First-principles data

Compound, Method, Remark, Segregation energy from the same defect in bulk IrAl (negative if bound) [eV]
diffusion of the pair of substitutional Cu and a vacancy on Al sites along the Σ5 (310)[001] symmetric tilt grain boundary in CsCl-type IrAl, r2SCAN, not checked against measurements, 0.63